Computed values

According to HSE, gadolinium-doped wurtzite AlN (4.17% of cation sites) (zero stress, one Al₄₆Gd₂N₄₈ special quasirandom structure (SQS)) (remark: the same calculation in r2SCAN+rVV10 missed its lab check) has a thickness-mode electromechanical coupling coefficient kt² of 7.5 %. According to LDA, lanthanum-doped wurtzite AlN (33.3% of cation sites) ((0001) film, +3% biaxial strain, one Al₃₂La₁₆N₄₈ SQS) (remark: the same calculation in r2SCAN+rVV10 missed its lab check) has a thickness-mode electromechanical coupling coefficient kt² of 6.7 %. At the r²SCAN level, wurtzite AlN with 8.33% Y on the cation sublattice, the Y atoms occupying only every other basal plane (fully relaxed Al₄₄Y₄N₄₈ supercell) (remark: the same calculation in r2SCAN+rVV10 missed its lab check) shows a thickness-mode electromechanical coupling coefficient kt² of 7.4 %. At the r2SCAN+rVV10 level, scandium-doped wurtzite AlN (41.7% of cation sites) ((0001) film, +2% biaxial strain, one Al₂₈Sc₂₀N₄₈ SQS) (remark: this method missed its lab check; functionals disagree widely) shows a thickness-mode electromechanical coupling coefficient kt² of 44.1 %. According to r²SCAN, wurtzite AlN with Y on 16.7% of the cation sites, with the dopants filling whole columns along c (stress-free, Al40Y8N48 cell) (remark: the same calculation in r2SCAN+rVV10 missed its lab check) has a thickness-mode electromechanical coupling coefficient kt² of 7.9 %. According to r²SCAN, boron-doped wurtzite AlN (8.33% of cation sites) ((0001) film, -3% biaxial strain, one Al₄₄B₄N₄₈ SQS) (remark: the same calculation in r2SCAN+rVV10 missed its lab check) has a thickness-mode electromechanical coupling coefficient kt² of 1.0 %. According to LDA, AlN (wurtzite), Sc content 25% of all cation sites, adjacent basal planes filled in turn by Sc (fully relaxed Al₃₆Sc₁₂N₄₈ supercell) (remark: the same calculation in r2SCAN+rVV10 missed its lab check) has a thickness-mode electromechanical coupling coefficient kt² of 8.1 %. According to GGA-PBEsol, gadolinium-doped wurtzite Al₀.₈₃Sc₀.₁₇N (4.17% of cation sites) (zero stress, one Al₃₈Sc₈Gd₂N₄₈ special quasirandom structure (SQS)) (remark: the same calculation in r2SCAN+rVV10 missed its lab check) has a thickness-mode electromechanical coupling coefficient kt² of 13.1 %. According to LDA, Mg-Hf co-doped wurtzite AlN with 12.5% Mg and 12.5% Hf on the cation sites (zero stress, one Al₃₆Mg₆Hf₆N₄₈ special quasirandom structure (SQS)) (remark: the same calculation in r2SCAN+rVV10 missed its lab check) has a thickness-mode electromechanical coupling coefficient kt² of 21.6 %. According to r²SCAN, hexagonal wurtzite Al₀.₇₅Sc₀.₂₅N with a cation-site Si fraction of 4.17% and an anion-site C fraction of 4.17% (zero stress, one Al₃₄Sc₁₂Si₂C₂N₄₆ special quasirandom structure (SQS)) (remark: the same calculation in r2SCAN+rVV10 missed its lab check) has a thickness-mode electromechanical coupling coefficient kt² of 16.6 %. At the GGA-PBEsol level, wurtzite AlN with Zn on 8.33% of the cation sites and Zr on 8.33% of the cation sites ((0001) film at -2% biaxial strain, one quasi-random Al40Zn4Zr4N48 cell) (remark: the same calculation in r2SCAN+rVV10 missed its lab check) shows a thickness-mode electromechanical coupling coefficient kt² of 5.6 %. According to LDA, wurtzite AlN with Gd on 33.3% of the cation sites ((0001) film at -1% biaxial strain, one quasi-random Al32Gd16N48 cell) (remark: the same calculation in r2SCAN+rVV10 missed its lab check) has a thickness-mode electromechanical coupling coefficient kt² of 9.5 %.